Calculated properties

* orthorhombic CdP2, carriers: holes, per-atom: 0.1: DFT-r2SCAN r2SCAN ω_ln for hole doping of 0.1 per atom 13.9 meV
* Ba2HgSbO6 (Fm-3m, #225): DFT-r2SCAN average volume per atom 14.9 Å3/atom
* Sc6WO12 (R-3): HSE06, of the electrons alone, at long wavelengths double refraction 0.044, n 2.098
* Ti2WC3 (P-3m1, #164): DFT-r2SCAN computed bandgap 0.00 eV
* Cu2WS4 (P-42c, #112): DFT-r2SCAN ε_elec from r2SCAN 5.61
* rock-salt WC, (110) facet: DFT-PBEsol (remark: perhaps lowered by a distortion) specific surface energy 1.74 J/m²; vs measured: WC (P-6m2): mean surface energy 2.8 J/m²
* La2Zr3O9 (P-1, #2): DFT-HSE06 computed bandgap 5.37 eV
* V6IrSi (P-4m2), (001) surface: DFT-r2SCAN specific surface energy 2.72 J/m²
* K3Y2ScS6 (C2/m, #12): DFT-r2SCAN shear modulus μ 32 GPa, Young modulus 78 GPa
* Os2O2Br5 (Cmmm, #65): r2SCAN+rVV10 calculated density 6.26 g/cm^3, atomization energy per atom 3.81 eV atom⁻¹, DOS at E_F 0.596 per eV per atom
* Ge3As2Te6 (R3m, #160): rev-vdW-DF2 magnetization M 0.00 μB/atom
* BaLaFeO4 (I4mm, #107), (114) facet: r2SCAN+U specific surface energy 1.05 J/m²